When an O atom (in C3H7AlO; bonded to C and Al) of the adsorbed product of the step O-H* + O-AlMe(OiPr)* → (O)2Al(OiPr)* + CH4 (earlier: AlMe2(OiPr) monomer binds at O-H and loses Me as CH4) on hydroxylated α-Al2O3(0001) slab carrying 15.3 bridging OH groups per square nanometer of surface (surface coverage 0.73 nm⁻²) is calculated with r²SCAN on r²SCAN+rVV10 geometries (remark: the product may have lower forms), the O Bader charge (ground state) is -1.41 e, the Bader charge on core-ionised O, counting the hole's positive charge is -0.77 e and the adsorbate Bader electron gain in the core-hole state (overstates charge transfer) is 0.12.
When an O atom (bonded to C, and to Si of the surface) of intact adsorbed CF3COOH on surface of dried amorphous SiO2, with exposed Si atoms under strain and 1.4 free OH per square nanometre (surface coverage 0.69 nm⁻²) is calculated with r²SCAN on r²SCAN+rVV10 geometries (remark: one small patch, and a learned potential made the glass; the surface is metastable, as it has a lower form; at best metastable, as a reacted form is lower), the O Bader charge (ground state) is -1.26 e, the Bader charge on core-ionised O, counting the hole's positive charge is -0.73 e and the adsorbate Bader electron gain in the core-hole state (overstates charge transfer) is 0.15.
We ran r²SCAN on r²SCAN+rVV10 geometries on a surface O atom (bonded to 3 Hf, and to W of the adsorbate; 1.1 Å below the adsorbate-free surface's top heavy atom) beside the adsorbed product of the step O-H* + WF6 → O-WF5* + HF on hydroxylated m-HfO2(-111) slab with 2.3 singly coordinated and 2.3 bridge-bonded OH groups per nm² of surface (surface coverage 0.76 nm⁻²) (remark: the product may have lower forms) and found that its O Bader charge (ground state) is -1.27 e and its Bader charge on core-ionised O, counting the hole's positive charge is -0.79 e.